Computed values

- Si(001)/SiO2 interface, model 2, Si dangling bond (backed by three Si, a centre of the Pb family) near the interface, 1.1 Å into the Si from interface 1, total charge -1, reaction: Si-H → H in one of that atom's back bonds: r2SCAN + transition-state theory with a kT/h prefactor (remark: one path at one site in one model; a carrier stays in the bands, so the reacting atoms have another charge; the same calculation in HSE06 missed its lab check) lg(kf/s⁻¹), ZPE-corrected, at 125 °C -7.2, lg(kf/s⁻¹), ZPE-corrected, at 400 °C 1.2, log10 kr (s⁻¹, ZPE-corrected, T = 125 °C) 10.6, log10 kr (s⁻¹, ZPE-corrected, T = 400 °C) 11.8